BVCGe (space group R3m)
functional: PBE+D3(BJ)
atomic volume: 11.5 Å³ per atom

C49 TiSi2
functional: r²SCAN
average DOS within approximately ±0.2 eV of the Fermi level: 0.237 states/eV per atom

tetragonal BaTiO3 (space group P4mm), -1.5% uniaxial strain along [001]
functional: GGA-PBEsol
CBM effective mass: 0.62 mₑ
observed: BaTiO3 (P4mm): electron mass = 6.5 m_e (n-type)

GaIn5N6 (space group P3m1), uniaxial ε_[0001] = +2.4%, ε⊥ = 0
functional: GGA-PBEsol
computed Eg: 0.00 eV